Nb3K2Cl9 [C2/m] by r2SCAN+rVV10 → calculated band gap 1.17 eV